Calculated properties

Crystal & Space group & System & Functional & Remark & Bulk modulus B$_0$ [GPa] & experiment \\
\hline
BiSbTe2 & P3m1 & - & PBE+D3(BJ) & - & 42 & - \\
Fe3Ge & Pm-3m & - & MACE-MPA-0 (machine-learned potential) & - & 170 & - \\
GeSi$_5$C$_6$ & No. 156 & - & PBE & - & 206 & - \\
Sc$_3$BBi & No. 221 & - & PBEsol & doubtful: differences from other cells or methods may come from unequal k-meshes, smearings or other settings & 85 & - \\
AlInCu$_2$O$_4$ & No. 164 & - & MACE-MPA-0 (machine-learned potential) & - & 130 & - \\
Pd & Fm-3m & - & PBE & - & 168 & bulk modulus 193 GPa (compressibility) \\
GeSi$_5$ & No. 119 & - & GFN1-xTB (tight binding) & - & 83 & - \\
beta-NiMn & - & - & LDA & - & 192 & - \\
InScLu$_2$N$_4$ & No. 119 & - & PBEsol & - & 188 & - \\
GaSc$_2$N$_3$ & No. 156 & cell parameters taken from In$_2$GaN$_3$ & PBEsol & - & 118 & - \\
NiCoLuO$_4$ & No. 160 & - & PET-OMat-S (machine-learned potential) & - & 140 & - \\
Mn$_2$V & No. 194 & - & SevenNet-l3i5 (machine-learned potential) & - & 243 & - \\